DFT results

- BaNiCl5 (space group Immm): HSE06 hybrid DFT calculated band gap 1.50 eV
- AgIn2SbO6 (space group R3): HSE06 hybrid DFT calculated band gap 1.54 eV
- BaEr₂CoO₅ (space group Pnma, No. 62): HSE06 hybrid DFT (remark: 4f levels left out) calculated band gap 3.89 eV
- SnGeMoO6 (space group P42nm): HSE06 hybrid DFT calculated band gap 1.88 eV
- FeCuP (space group P4/nmm, No. 129): r2SCAN meta-GGA calculated band gap 0.00 eV
- Np₂O₂Cl₄F (space group Cmmm, No. 65): HSE06 hybrid DFT calculated band gap 0.00 eV
- Ce₃O₄Te (space group P4/mmm, No. 123): HSE06 hybrid DFT calculated band gap 0.36 eV
- Hg₃ZrSe₂Cl₆ (space group P2₁/c, No. 14): HSE06 hybrid DFT calculated band gap 3.82 eV
- CaSnF6 (space group R-3): GW (G₀W₀@r2SCAN) calculated band gap 10.91 eV
- NdBi₂O₄Br (space group P4/mmm, No. 123): HSE06 hybrid DFT (remark: 4f levels left out) calculated band gap 2.14 eV
- Ta₁₂Sn₃As (space group Pmmm, No. 47): r2SCAN meta-GGA calculated band gap 0.00 eV
- SrNiGe (space group C2/m): HSE06 hybrid DFT calculated band gap 0.00 eV
- Ba₂PdZn₄Ge₃ (space group P-4m2, No. 115): HSE06 hybrid DFT calculated band gap 0.00 eV
- C₇H₁₃EuN₂O₁₂ (space group P-1, No. 2): HSE06 hybrid DFT calculated band gap 2.96 eV
- ordered MoSe₁.₅S₀.₅ (space group P-6m2, No. 187): HSE06 hybrid DFT calculated band gap 0.73 eV
- TiAs₂O₇ (titanium pyroarsenate) (space group C2/c, No. 15): GW (G₀W₀@r2SCAN) calculated band gap 5.24 eV
- LiLa₂CrO₆ (space group P-1, No. 2): HSE06 hybrid DFT calculated band gap 2.30 eV
- NaTeF5 (space group Pnma): HSE06 hybrid DFT calculated band gap 6.91 eV
- C₃H₁₃Cl₂N₃OPt (space group P-1, No. 2): r2SCAN+rVV10 calculated band gap 2.21 eV
- Li₂SrP₂O₇ (space group R32, No. 155): r2SCAN meta-GGA calculated band gap 5.66 eV
- ordered BeTe₀.₇₅Se₀.₂₅ (space group P-4m2, No. 115): GW (G₀W₀@r2SCAN) calculated band gap 3.24 eV
- SrCa₂F₇ (space group C2/m, No. 12): HSE06 hybrid DFT calculated band gap 2.85 eV
- AgIrS₂ (space group P6₃/mmc, No. 194): HSE06 hybrid DFT calculated band gap 1.83 eV
- Sr₃Tc₂O₇ (space group I4/mmm, No. 139): HSE06 hybrid DFT calculated band gap 2.97 eV
- C₆H₄B₂O₄ (space group Pbca, No. 61): HSE06 hybrid DFT calculated band gap 4.80 eV
- Mg₃₀MnSnO₃₂ (space group P4/mmm, No. 123): HSE06 hybrid DFT calculated band gap 2.68 eV
- TlPuSiS₄ (space group P-1, No. 2): HSE06 hybrid DFT calculated band gap 2.75 eV
- Co₂Rh₃Ir₃ (space group Immm, No. 71): r2SCAN meta-GGA calculated band gap 0.00 eV
- ThSe (thorium monoselenide) (space group Fm-3m, No. 225): HSE06 hybrid DFT calculated band gap 0.00 eV; vs experimental value: band gap = 0 eV (a metal, no gap)
- Sr₂N₂Cl (space group C2/c, No. 15): HSE06 hybrid DFT calculated band gap 1.00 eV
- LuVF₆ (space group C2/m, No. 12): HSE06 hybrid DFT calculated band gap 3.55 eV
- Mg(VO)₂(PO₄)₂ (space group C2, No. 5): HSE06 hybrid DFT calculated band gap 3.63 eV